Sc2Pt2Ga (C2/c, monoclinic) / r²SCAN / 3d orbital population per Sc atom (occupied states): 1.7 / occupied Sc 3d band center relative to the Fermi level: -2.49 eV / 5d orbital population per Pt atom (occupied states): 9.0 / occupied Pt 5d band center relative to the Fermi level: -3.95 eV / 4s orbital population per Ga atom (occupied states): 1.3 / occupied Ga 4s band center relative to the Fermi level: -6.98 eV
Ca2NiPd3As4 (P-4m2, tetragonal) / r²SCAN / 4p orbital population per As atom (occupied states): 3.8 / occupied As 4p band center relative to the Fermi level: -3.83 eV
CoIrSb6 (C2/m) / r²SCAN / 3d orbital population per Co atom (occupied states): 8.0 / barycentre of the filled part of the Co 3d band referenced to the valence band edge Ev: -1.98 eV / 5d orbital population per Ir atom (occupied states): 8.2 / barycentre of the filled part of the Ir 5d band referenced to the valence band edge Ev: -3.32 eV / 5s orbital population per Sb atom (occupied states): 1.7 / barycentre of the filled part of the Sb 5s band referenced to the valence band edge Ev: -9.65 eV
Cs2SbH (Pnma, orthorhombic) / r2SCAN+rVV10 / 1s orbital population per H atom (occupied states): 1.1 / barycentre of the filled part of the H 1s band referenced to the valence band edge Ev: -5.21 eV
CaAg6O8 (Fm-3m, cubic) / r²SCAN / 4d orbital population per Ag atom (occupied states): 9.3 / occupied Ag 4d band center relative to the Fermi level: -4.43 eV / 2p orbital population per O atom (occupied states): 5.0 / occupied O 2p band center relative to the Fermi level: -3.71 eV
BiInO2 (P6_3/mmc, hexagonal) / r²SCAN / 5p orbital population per In atom (occupied states): 0.7 / occupied In 5p band center relative to the Fermi level: -5.18 eV / 2p orbital population per O atom (occupied states): 4.9 / occupied O 2p band center relative to the Fermi level: -4.46 eV
Ba2EuAlO5 (P2_1, monoclinic) / r²SCAN / 3p orbital population per Al atom (occupied states): 0.7 / barycentre of the filled part of the Al 3p band referenced to the valence band edge Ev: -3.53 eV / 2p orbital population per O atom (occupied states): 5.1 / barycentre of the filled part of the O 2p band referenced to the valence band edge Ev: -2.51 eV
Gd2MoO6 (I4_1/acd, tetragonal) / r²SCAN / 2p orbital population per O atom (occupied states): 4.8 / barycentre of the filled part of the O 2p band referenced to the valence band edge Ev: -2.46 eV
ZrCuGe (Pnma, orthorhombic) / r²SCAN / 4p orbital population per Ge atom (occupied states): 3.3 / occupied Ge 4p band center relative to the Fermi level: -3.47 eV
Nb6PdPt (I4/mmm, tetragonal) / r²SCAN / 4d orbital population per Nb atom (occupied states): 4.2 / occupied Nb 4d band center relative to the Fermi level: -2.14 eV / 4d orbital population per Pd atom (occupied states): 9.2 / occupied Pd 4d band center relative to the Fermi level: -3.74 eV / 5d orbital population per Pt atom (occupied states): 8.8 / occupied Pt 5d band center relative to the Fermi level: -4.17 eV
RbSCN (Pnma) / r2SCAN+rVV10 / 3p orbital population per S atom (occupied states): 4.4 / barycentre of the filled part of the S 3p band referenced to the valence band edge Ev: -1.57 eV
TiPdCu2Zn (P2_1/m, monoclinic) / r²SCAN / 3d orbital population per Zn atom (occupied states): 10 / occupied Zn 3d band center relative to the Fermi level: -7.77 eV
LaMnFeO5 (Pbam, orthorhombic) / r2SCAN+U / 5d orbital population per La atom (occupied states): 1.1 / barycentre of the filled part of the La 5d band referenced to the valence band edge Ev: -3.38 eV / 4f orbital population per La atom (occupied states): 0.2 / barycentre of the filled part of the La 4f band referenced to the valence band edge Ev: -2.43 eV / 3d orbital population per Mn atom (occupied states): 4.8 / barycentre of the filled part of the Mn 3d band referenced to the valence band edge Ev: -4.51 eV
ordered LaPt2In0.5Al1.5 (P-4m2, tetragonal) / r²SCAN / 5s orbital population per In atom (occupied states): 1.1 / occupied In 5s band center relative to the Fermi level: -6.07 eV / 5p orbital population per In atom (occupied states): 2.1 / occupied In 5p band center relative to the Fermi level: -3.20 eV / 3p orbital population per Al atom (occupied states): 2.1 / occupied Al 3p band center relative to the Fermi level: -3.21 eV
Tl3U2NpSe6 (C2/m) / r2SCAN+rVV10 / 6d orbital population per Np atom (occupied states): 1.9 / 5f orbital population per Np atom (occupied states): 4.2 / barycentre of the filled part of the Np 5f band referenced to the valence band edge Ev: -1.14 eV / 4p orbital population per Se atom (occupied states): 4.5 / barycentre of the filled part of the Se 4p band referenced to the valence band edge Ev: -3.50 eV
La2Pd9Sn4 (P-3m1, trigonal) / r²SCAN / 5d orbital population per La atom (occupied states): 2.0 / occupied La 5d band center relative to the Fermi level: -2.58 eV / 4f orbital population per La atom (occupied states): 0.2 / occupied La 4f band center relative to the Fermi level: -2.43 eV / 4d orbital population per Pd atom (occupied states): 9.3 / occupied Pd 4d band center relative to the Fermi level: -3.13 eV
YZr5O12 (P1) / r²SCAN / 4d orbital population per Y atom (occupied states): 1.1 / barycentre of the filled part of the Y 4d band referenced to the valence band edge Ev: -2.71 eV / 4d orbital population per Zr atom (occupied states): 1.7 / barycentre of the filled part of the Zr 4d band referenced to the valence band edge Ev: -3.28 eV / 2p orbital population per O atom (occupied states): 4.9 / barycentre of the filled part of the O 2p band referenced to the valence band edge Ev: -2.25 eV
Li2PaMoO6 (P-1) / r²SCAN / 6d orbital population per Pa atom (occupied states): 1.6 / barycentre of the filled part of the Pa 6d band referenced to the valence band edge Ev: -5.43 eV / 5f orbital population per Pa atom (occupied states): 1.5 / barycentre of the filled part of the Pa 5f band referenced to the valence band edge Ev: -3.98 eV / 4d orbital population per Mo atom (occupied states): 3.5 / barycentre of the filled part of the Mo 4d band referenced to the valence band edge Ev: -5.39 eV
Ce5N4F (C2/m, monoclinic) / r²SCAN / 2p orbital population per F atom (occupied states): 5.4 / occupied F 2p band center relative to the Fermi level: -8.69 eV
BaIr2GaGe (I4mm, tetragonal) / r²SCAN / 4p orbital population per Ga atom (occupied states): 2.4 / occupied Ga 4p band center relative to the Fermi level: -2.93 eV / 4s orbital population per Ge atom (occupied states): 1.5 / occupied Ge 4s band center relative to the Fermi level: -9.04 eV / 4p orbital population per Ge atom (occupied states): 3.0 / occupied Ge 4p band center relative to the Fermi level: -3.49 eV
RbSbF5 (P1, triclinic) / r²SCAN / 4p orbital population per Rb atom (occupied states): 6.0 / barycentre of the filled part of the Rb 4p band referenced to the valence band edge Ev: -8.21 eV / 5s orbital population per Sb atom (occupied states): 1.1 / barycentre of the filled part of the Sb 5s band referenced to the valence band edge Ev: -6.32 eV / 5p orbital population per Sb atom (occupied states): 1.0 / barycentre of the filled part of the Sb 5p band referenced to the valence band edge Ev: -4.35 eV
K2EuSi4O10 (P-1, triclinic) / r²SCAN / 3p orbital population per Si atom (occupied states): 0.8 / barycentre of the filled part of the Si 3p band referenced to the valence band edge Ev: -9.05 eV / 2p orbital population per O atom (occupied states): 4.8 / barycentre of the filled part of the O 2p band referenced to the valence band edge Ev: -7.12 eV
Ba8PdBi5 (I-4, tetragonal) / r2SCAN+rVV10 / 6p orbital population per Bi atom (occupied states): 4.8 / occupied Bi 6p band center relative to the Fermi level: -0.84 eV
K2PbUO6 (Fm-3m, cubic) / r²SCAN / 3p orbital population per K atom (occupied states): 6.0 / barycentre of the filled part of the K 3p band referenced to the valence band edge Ev: -11.56 eV / 6s orbital population per Pb atom (occupied states): 1.0 / barycentre of the filled part of the Pb 6s band referenced to the valence band edge Ev: -6.85 eV / 6p orbital population per Pb atom (occupied states): 0.9 / barycentre of the filled part of the Pb 6p band referenced to the valence band edge Ev: -3.41 eV
MgPtAg2 (P4/mmm) / r²SCAN / 5d orbital population per Pt atom (occupied states): 9.4 / occupied Pt 5d band center relative to the Fermi level: -2.85 eV / 4d orbital population per Ag atom (occupied states): 9.8 / occupied Ag 4d band center relative to the Fermi level: -5.15 eV
MgFeAlCr3O8 (P1, triclinic) / r2SCAN+U / 2p orbital population per O atom (occupied states): 5.1 / barycentre of the filled part of the O 2p band referenced to the valence band edge Ev: -4.48 eV
ThCr2Si2-type PrNi2As2 / r²SCAN / 5d orbital population per Pr atom (occupied states): 2.4 / occupied Pr 5d band center relative to the Fermi level: -3.04 eV / 3d orbital population per Ni atom (occupied states): 8.9 / occupied Ni 3d band center relative to the Fermi level: -2.11 eV / 4s orbital population per As atom (occupied states): 1.6 / occupied As 4s band center relative to the Fermi level: -12.21 eV
Mn4Ga2CN (P-3m1, trigonal) / r²SCAN / 2p orbital population per C atom (occupied states): 3.4 / occupied C 2p band center relative to the Fermi level: -5.37 eV / 2p orbital population per N atom (occupied states): 4.4 / occupied N 2p band center relative to the Fermi level: -5.71 eV
Ba2Pd5Au12 (R-3m, rhombohedral) / r²SCAN / 5p orbital population per Ba atom (occupied states): 6.0 / occupied Ba 5p band center relative to the Fermi level: -13.36 eV / 4d orbital population per Pd atom (occupied states): 9.5 / occupied Pd 4d band center relative to the Fermi level: -2.17 eV / 5d orbital population per Au atom (occupied states): 9.8 / occupied Au 5d band center relative to the Fermi level: -4.22 eV
K2AcBiS4 (P2/m, monoclinic) / r2SCAN+rVV10 / 3p orbital population per K atom (occupied states): 6.0 / barycentre of the filled part of the K 3p band referenced to the valence band edge Ev: -12.72 eV / 6s orbital population per Bi atom (occupied states): 2.0 / barycentre of the filled part of the Bi 6s band referenced to the valence band edge Ev: -9.32 eV / 6p orbital population per Bi atom (occupied states): 2.1 / 6d orbital population per Ac atom (occupied states): 1.8
SrSn2Cl6·5H2O (C2/c, monoclinic) / r2SCAN+rVV10 / 1s orbital population per H atom (occupied states): 0.4 / barycentre of the filled part of the H 1s band referenced to the valence band edge Ev: -7.38 eV / 3p orbital population per Cl atom (occupied states): 5.5 / barycentre of the filled part of the Cl 3p band referenced to the valence band edge Ev: -2.02 eV
La3AgO (Pnma) / r2SCAN+rVV10 / 5d orbital population per La atom (occupied states): 2.1 / occupied La 5d band center relative to the Fermi level: -1.64 eV / 4f orbital population per La atom (occupied states): 0.1 / occupied La 4f band center relative to the Fermi level: -2.34 eV / 4d orbital population per Ag atom (occupied states): 9.6 / occupied Ag 4d band center relative to the Fermi level: -5.19 eV